First-principles data

formula  symmetry  case  theory  remark  result
Zr4Pb3C2  P63/mmc  -  DFT (r2SCAN)  -  mean atomic volume 21 Å3/atom
Ni13Ca3Sr  R3m, #160  -  DFT (r2SCAN)  the magnetic order is undecided  magnetic moment per atom 0.0 μB per atom
HfY8N11  P4mm, #99  -  DFT (r2SCAN)  -  magnetic moment per atom 0.0 μB per atom
Cu5SbSiS7  P1  -  DFT (r2SCAN)  -  B0 78 GPa
Tm2(CN2)3  R-3c  -  a calculation of effective masses (r²SCAN on HSE06's structure, without spin-orbit coupling)  -  vertical energy spacing from the valence band edge to the next band below 0.09 eV
WSi2N4  P63/mmc, #194  -  the study of doping limits (r²SCAN+rVV10, against HSE06's band edges)  -  p-type Fermi-level pinning energy above the valence-band maximum -1.65 eV; n-type doping limit below the CBM -0.10 eV
RaBa12O20(001)  I4/mmm, #139  -  HSE06, as a correction to r²SCAN  -  IP (HSE06) 3.14 eV; EA (HSE06) 0.21 eV
AlGaFe(001)  I4mm, #107  slab: large  RPBE  -  adsorption energy of atomic hydrogen at the GGA-RPBE level -0.34 eV; adsorption energy of atomic nitrogen at the GGA-RPBE level -0.71 eV; DFT-RPBE ΔΔE_ads(H − N) 0.36 eV